Computed values

- monoclinic Y₂O₂(O₂) (C2/m): HSE06 hybrid DFT calculated band gap 5.8 eV
- rhombohedral Cr₁₅Ta₁₆TeO₈₈ (R3m): HSE06 hybrid DFT calculated band gap 3.2 eV
- tetragonal Cd₃ZnTe₄ (I4̄2m): HSE06 hybrid DFT calculated band gap 1.7 eV
- orthorhombic BiGaS₃ (Ama2): G0W0 with spin-orbit coupling calculated band gap 2.3 eV